With LDA, we obtain for a neutral zinc-site vacancy in a sheet of ZnIn2S4 (zinc thioindate) (28-site supercell) (remark: doubtful) a work function of 6.81 eV.

Calculations on the (100) surface of PdAuAgIn (space group I-4m2) (8.3 Å film) with r²SCAN yield a surface energy of 1.02 J/m2.